Computed values

Compound & System & Theory & Energy of the highest occupied orbital at an internuclear distance of 0.5 Å [eV] & Energy of the highest occupied orbital at an internuclear distance of 0.6 Å [eV] & Energy of the highest occupied orbital at an internuclear distance of 0.7 Å [eV] & Energy of the highest occupied orbital at an internuclear distance of 0.8 Å [eV] & Energy of the highest occupied orbital at an internuclear distance of 0.9 Å [eV] & Energy of the highest occupied orbital at an internuclear distance of 1 Å [eV] \\
\hline
an isolated pair of neutral Sc and Zn atoms & lowest electronic state found & scalar-relativistic r²SCAN & -3.84 & -2.89 & -3.77 & -3.89 & -3.90 & -3.80 \\